{"formula": "orthorhombic W3TaC2N2", "sg": "Pmm2", "case": "(001)-plane biaxial strain: +2%, cell clamped out of plane", "xc": "PBEsol", "density of states within about 0.2 eV of the Fermi level [states/eV per atom]": 0.226, "energy relative to the unstrained cell [meV/atom]": 24.79, "mean in-plane stress, positive in tension [GPa]": 18.56}